compound, symmetry, functional, K0 [GPa]
Ag1 Cu1 O4 Y2, "P6̄m2, No. 187", DFT-r2SCAN, 121